Q: What does r2SCAN meta-GGA give for CsTaI6 in C2/m?
A: The E_f is -1.0 eV/atom.

Q: What does PET-OMAD-S (machine-learned potential) give for Nb2Pt3 in I4/mmm?
A: The elastic constant C44 is 121.6 GPa, the VRH Poisson's ratio is 0.298, the aggregate compressional wave velocity V_P is 4.673 km/s, the aggregate shear-wave velocity V_S is 2.505 km/s and the θ_D from elastic constants is 332.7 K.

Q: What does rev-vdW-DF2 give for MoReS4 in P21/m?
A: The volume is 18 A^3/atom.

Q: What does r2SCAN meta-GGA give for FeCo2Pt4Ni in P2/m?
A: The DOS near E_F (about ±0.2 eV) is 0.760 states/eV per atom, the spin polarisation near the Fermi level is -61.80 % and the largest atomic spin magnetic moment is 3.251 μ_B.

Q: What does PET-OMAD-S+D3(BJ) (machine-learned potential) give for AgCd2InSe4 in I-42m?
A: The elastic constant C44 is 19.93 GPa, the VRH Poisson's ratio is 0.390, the aggregate compressional wave velocity V_P is 3.558 km/s, the aggregate shear-wave velocity V_S is 1.512 km/s and the θ_D from elastic constants is 170.0 K.

Task: estimate the HSE06 hybrid DFT result for Na2BrI in Imma.
Answer: calculated E_gap 4.5 eV

Task: estimate the r2SCAN meta-GGA result for Sc8C2N2Se3S in C2/m ((001) biaxial strain, ε = -4.5%).
Answer: longest N–neighbour distance in the first coordination sphere 2.288 angstrom and ε_zz (z normal to the (001) plane) 2.465 %

Task: estimate the DFT (PBEsol) result for Fe3CoPt2Ni2 in Pmmm (-1.5% uniaxial strain along [100]).
Answer: DOS near E_F (about ±0.2 eV) 0.785 states/eV per atom, spin polarisation near the Fermi level -41.50 %, largest atomic spin magnetic moment 2.788 μ_B, ΔE vs. the undeformed cell 1.694 meV/atom and uniaxial normal stress (compression negative) -2.783 GPa